First-principles data

A (110) slab of PdNi4 (~8 Å slab cut parallel to {210} of the cubic parent structure, with Pt occupying the outermost Ni sites) was studied in HSEsol, where its magnetization M equals 0.73 Bohr magnetons per atom.

TbRu2P2 in I4/mmm, no. 139 was studied in DFT-HSE06, where its magnetization M equals 1.23 Bohr magnetons per atom.

LaCr2P2(101) in I4/mmm, no. 139 (10.7 Å thin film) was studied in rev-vdW-DF2 (remark: doubtful), where its magnetization M equals 0.32 Bohr magnetons per atom.

A (10-10) film of CsVMo2O8 (about 15 Å thick, with Cr for the outermost Mo) was studied in DFT-r2SCAN, where its magnetization M equals 0.17 Bohr magnetons per atom.

Within DFT-r2SCAN, Co2Ag2Cu3(100) in C2/m, no. 12 (8.5 Å thin film) is found to have a magnetization M of 0.55 Bohr magnetons per atom.

FeNb2Te3S3 in Cm, no. 8 was studied in DFT-PBEsol, where its magnetization M equals 0.26 Bohr magnetons per atom.

Within DFT (LDA), NiC2N2Se2 in C2/m, no. 12 is found to have a magnetization M of 0.25 Bohr magnetons per atom.

fergusonite GdNbO4(110) (9.6 Å thin film) was studied in HSEsol, where its magnetization M equals 1.17 Bohr magnetons per atom.

Within DFT-r2SCAN, Ba3ZnNi2O6 in C2, no. 5 is found to have a magnetization M of 0.33 Bohr magnetons per atom.

Fe2Pd7(001) in Fmmm, no. 69 (11.6 Å thin film) was studied in DFT-HSE06, where its magnetization M equals 1.06 Bohr magnetons per atom.

Within DFT-HSE06, D03 Fe3Ge(110) (8.0 Å thin film) is found to have a magnetization M of 2.17 Bohr magnetons per atom.

The (0001) surface of Fe3Pt in P63/mmc (19.2 Å film) was studied in DFT-r2SCAN, where its magnetization M equals 2.32 Bohr magnetons per atom.

Cs4CrSe2S2 in C2, no. 5 was studied in DFT-r2SCAN, where its magnetization M equals 0.22 Bohr magnetons per atom.

Within DFT-PBEsol, rocksalt CeSb(110) (11.1 Å thin film) is found to have a magnetization M of 0.40 Bohr magnetons per atom.

Within DFT-PBEsol, Fe2CoPt3 in P2/m is found to have a magnetization M of 1.46 Bohr magnetons per atom.

alpha-Fe(110) (5.9 Å thin film) was studied in DFT-PBEsol, where its magnetization M equals 2.52 Bohr magnetons per atom.